r²SCAN run on RaSr3S4 (Cmmm, No. 65), neutral Sr self-interstitial (Sr_i), simulation box of 32 atoms finished: max. displacement of host atoms = 0.442 Å